First-principles data

crystal & symmetry & theory & result \\
\hline
PbGa2Te4 & Cccm & r2SCAN+rVV10 & elongation of the Wulff shape 1.79; particle flatness (Wulff model) 1.1; fraction of the Wulff shape covered by the predominant {hkl} family 30 %; area-averaged γ of the equilibrium crystal shape (ECS) 0.34 J/m^2; formation energy ΔE$_{f}$ for a 5 nm crystallite -0.310 eV atom⁻¹; Wadell sphericity of the Wulff polyhedron 0.91 \\
barium nickel germanide (Ba$_{2}$Ni$_{5}$Ge$_{4}$) & C2/m & r2SCAN+rVV10 & elongation of the Wulff shape 1.06; particle flatness (Wulff model) 1.61; fraction of the Wulff shape covered by the predominant {hkl} family 40 %; area-averaged γ of the equilibrium crystal shape (ECS) 1.01 J/m^2; formation energy ΔE$_{f}$ for a 5 nm crystallite -0.320 eV atom⁻¹; Wadell sphericity of the Wulff polyhedron 0.88 \\
lutetium iron carbide (Lu$_{2}$FeC$_{4}$) & Ibam & r2SCAN+rVV10 & elongation of the Wulff shape 1.42; particle flatness (Wulff model) 1.26; fraction of the Wulff shape covered by the predominant {hkl} family 32 %; area-averaged γ of the equilibrium crystal shape (ECS) 1.77 J/m^2; formation energy ΔE$_{f}$ for a 5 nm crystallite -0.194 eV atom⁻¹ \\
cadmium tin antimonide (CdSnSb$_{2}$) & I-42d & r2SCAN+rVV10 & elongation of the Wulff shape 1.01; particle flatness (Wulff model) 1; fraction of the Wulff shape covered by the predominant {hkl} family 30 %; area-averaged γ of the equilibrium crystal shape (ECS) 0.578 J/m^2; formation energy ΔE$_{f}$ for a 5 nm crystallite 0.099 eV atom⁻¹; Wadell sphericity of the Wulff polyhedron 0.97 \\
CaHf2Ir3 & P4/mmm & r²SCAN & elongation of the Wulff shape 1; particle flatness (Wulff model) 1.46; fraction of the Wulff shape covered by the predominant {hkl} family 28.1 %; area-averaged γ of the equilibrium crystal shape (ECS) 1.57 J/m^2; formation energy ΔE$_{f}$ for a 5 nm crystallite -0.635 eV atom⁻¹; Wadell sphericity of the Wulff polyhedron 0.92 \\
sodium manganese sulfide (Na$_{2}$Mn$_{2}$S$_{3}$) & C2/c & r2SCAN+rVV10 & elongation of the Wulff shape 1.12; particle flatness (Wulff model) 1.148; fraction of the Wulff shape covered by the predominant {hkl} family 28 %; area-averaged γ of the equilibrium crystal shape (ECS) 0.57 J/m^2; formation energy ΔE$_{f}$ for a 5 nm crystallite -1.138 eV atom⁻¹; Wadell sphericity of the Wulff polyhedron 0.90 \\
Ba6Cd2In & Fmmm & r²SCAN & elongation of the Wulff shape 1.03; particle flatness (Wulff model) 1.544; fraction of the Wulff shape covered by the predominant {hkl} family 38 %; area-averaged γ of the equilibrium crystal shape (ECS) 0.34 J/m^2; formation energy ΔE$_{f}$ for a 5 nm crystallite -0.176 eV atom⁻¹; Wadell sphericity of the Wulff polyhedron 0.86 \\
V$_{4}$Zn$_{5}$ intermetallic & I4/mmm & r²SCAN & elongation of the Wulff shape 1.07; particle flatness (Wulff model) 1; fraction of the Wulff shape covered by the predominant {hkl} family 33 %; area-averaged γ of the equilibrium crystal shape (ECS) 1.78 J/m^2; formation energy ΔE$_{f}$ for a 5 nm crystallite 0.110 eV atom⁻¹; Wadell sphericity of the Wulff polyhedron 0.95 \\
Ti3Mn2Au & P4/mmm & r²SCAN & elongation of the Wulff shape 1; particle flatness (Wulff model) 1; area-averaged γ of the equilibrium crystal shape (ECS) 1.721 J/m^2; formation energy ΔE$_{f}$ for a 5 nm crystallite -0.037 eV atom⁻¹; Wadell sphericity of the Wulff polyhedron 0.96 \\
chalcopyrite CuBSe$_{2}$ & I-42d & r2SCAN+rVV10 & elongation of the Wulff shape 1.21; particle flatness (Wulff model) 1; fraction of the Wulff shape covered by the predominant {hkl} family 50 %; area-averaged γ of the equilibrium crystal shape (ECS) 0.51 J/m^2; formation energy ΔE$_{f}$ for a 5 nm crystallite -0.119 eV atom⁻¹; Wadell sphericity of the Wulff polyhedron 0.89 \\
lithium barium niobium nitride (Li$_{3}$Ba$_{2}$NbN$_{4}$) & C2/c & r2SCAN+rVV10 & elongation of the Wulff shape 1.06; particle flatness (Wulff model) 1.282; fraction of the Wulff shape covered by the predominant {hkl} family 30 %; area-averaged γ of the equilibrium crystal shape (ECS) 0.94 J/m^2; formation energy ΔE$_{f}$ for a 5 nm crystallite -0.914 eV atom⁻¹; Wadell sphericity of the Wulff polyhedron 0.91 \\
calcium gold germanide (CaAuGe) & Pnma & r²SCAN & elongation of the Wulff shape 1.14; particle flatness (Wulff model) 1.218; fraction of the Wulff shape covered by the predominant {hkl} family 37 %; area-averaged γ of the equilibrium crystal shape (ECS) 0.88 J/m^2; formation energy ΔE$_{f}$ for a 5 nm crystallite -0.638 eV atom⁻¹; Wadell sphericity of the Wulff polyhedron 0.93 \\